First-principles data

PBEsol predicts that a (110) slab of tetragonal La3GaO (P4/mmm) (5.3 Å thick layer) has a work function of 2.81 eV.
r2SCAN predicts that a neutral Li interstitial defect (Li_i) in monoclinic Ga3Al5N7As (Cm) (calculated in a cell of 32 atoms) (remark: doubtful: the cell may not be fully relaxed) has a density of states within about 0.4 eV of the Fermi level of 0.095 states/eV per atom.
PBEsol gives the (11-20) surface of Cr2GaN (R3m) (5.7 Å film) a net magnetic moment of 0.65 μB/atom.
PBE0 predicts that a neutral P vacancy (VP) (site 1 of 2) in rhombohedral Cu3P2O8 (R3) (calculated in a cell of 26 atoms) (remark: not the ground state; doubtful) has a theoretical widest gap near the Fermi level of 2.664 eV.
HISS gives a (010) slab of monoclinic CdSiPAs (Cc) (12.2 Å thick layer) a theoretical smallest direct gap of 1.949 eV.
r2SCAN predicts that a (10-10) slab of rhombohedral Sc2Te3 (R-3) (8.1 Å thick layer) has an ionization energy of 5.29 eV.
r2SCAN gives a (110) slab of tetragonal MgHfPt2Sb2 (I-42d) (6.7 Å thick layer) a work function of 4.28 eV.
HSE06 predicts that orthorhombic ordered Al0.75Ga0.25P0.75Sb0.25 (Amm2) has a bulk modulus of 79 GPa.
N12 predicts that rhombohedral Fr3Ag3Sb2 (R-3m) has a mean electron effective mass of 0.19 m_e.
When SnS2 (P-3m1) is measured, the ionisation energy is 6.44 eV (single crystal, 300 K, slight surface contamination, possible band bending, XPS). sX-LDA predicts that a (110) slab of tetragonal SnS2 (I-42d) (10.1 Å thick layer) has an ionization energy of 7.23 eV.
r2SCAN gives tetragonal RhNi4Cu15 (P4/mmm) a density of states within about 0.4 eV of the Fermi level of 0.702 states/eV per atom.
MS1 predicts that a neutral Pd antisite on the Hf site (PdHf) in tetragonal HfPd2Si2 (I4/mmm) (calculated in a cell of 25 atoms) has a density of states within about 0.4 eV of the Fermi level of 0.470 states/eV per atom.
HSE06 predicts that a Pb substitutional on Ga (PbGa) in a sheet of ordered In0.5Ga0.5S0.5Se0.5 (1 out of 9) has a theoretical widest gap near the Fermi level of 0.654 eV, a theoretical gap between filled and empty levels of 0.604 eV, a net spin moment of the cell of 1 μB and a largest spin moment on one atom of 0.130 μB.
BLYP gives the (110) surface of MgRhNiIn (F-43m) (8.8 Å film) a work function of 3.98 eV.
rev-vdW-DF2 predicts that Si substituting for Se in 1T-TiSe2 (P-3m1) (1 in 18) has a density of states within about 0.4 eV of the Fermi level of 0.431 states/eV per atom.
HSE06 predicts that a (110) slab of tetragonal IrCo2Ni2Al5 (P4mm) (8.2 Å thick layer) (remark: doubtful) has a work function of 4.92 eV.
PBEsol predicts that a neutral C vacancy (next to 6 Ta) in TaWC (P-3m1) (48-atom cell, from the pure elements) has a formation energy of 3.19 eV.
Measurements on TaN (phase not stated) find a work function of 4.3 eV (film, approximate, gate metal). optB88-vdW predicts that a (11-20) slab of theta-TaN (P-6m2) (5.9 Å thick layer) has a work function of 4.69 eV.
sX-LDA predicts that the (010) surface of Al2Te3 (Cc) (19.0 Å film) has an electron affinity of 4.14 eV.
r2SCAN gives a (11-20) slab of rhombohedral CdIn4Sb4S (R3m) (6.8 Å thick layer) an ionization energy of 4.96 eV.
PBEsol predicts that triclinic Lu4Sc2IrO12 (P1) has a formation energy of -3.01 eV/atom.
PBEsol predicts that a neutral Al antisite on the As site (AlAs) (site 1 of 6) in monoclinic In2Al5As6Sb (Cm) (42-atom supercell, referenced to the pure elements) (remark: doubtful) has a formation energy of 3.33 eV.
GAM predicts that Ti3Nb2Al2 (R-3m) has a formation energy of -0.24 eV/atom.
PBEsol predicts that CaPt2ZnSi (P4/nmm) has a density of states within about 0.4 eV of the Fermi level of 0.467 states/eV per atom.
PBEsol gives a neutral Ni vacancy (4-fold site) in Y2RuNi3Ga4 (P-4m2) (30-atom cell) a density of states within about 0.4 eV of the Fermi level of 0.655 states/eV per atom.
PBEsol gives a Nb substitutional on Zr (NbZr) in tetragonal ordered Hf0.5Zr0.5Ag (P4mm) (10% Nb-doped) a density of states within about 0.4 eV of the Fermi level of 0.523 states/eV per atom.
BEEF-vdW predicts that a neutral C interstitial defect (C_i) in tetragonal TiTe (P4/nmm) (supercell of 32 atoms, under titanium-rich conditions) (remark: doubtful: it includes the strain energy of another functional's geometry) has a formation energy of 1.85 eV.
HSE06 predicts that a (110) thin film of Cs2TlMnCl6 (approximately 8 Å thick, indexed in the ordered unit cell, with I on the outermost Cl sites) has a net magnetic moment of 0.40 μB/atom.
r2SCAN+rVV10 predicts that O substituting for Se (site 1 of 2) in Pb7S2Se3Te2 (P-1) (1 in 6) has a theoretical widest gap near the Fermi level of 0.715 eV and a theoretical gap between filled and empty levels of 0.715 eV.
PET-MAD-S 1.6 (machine-learned potential) gives orthorhombic ordered Sc4SnSe0.5S2.5 (Immm) a bulk modulus of 79 GPa.
PBEsol predicts that a Re-on-S substitution (site 1 of 3) in pentavanadium octasulfide (C2/m) (1 out of 16) has a substitution energy of 4.00 eV.
optPBE-vdW gives the (010) surface of KAuSe (Cmcm) (12.2 Å film) an ionization energy of 4.47 eV.